{"formula": "Ir(CH₂CCH₂)/Ir(111)", "xc": "rev-vdW-DF2", "remark": "this method missed its lab check", "formation energy (against Ir(s), CH4(g) and H2(g)) [eV]": 3.74}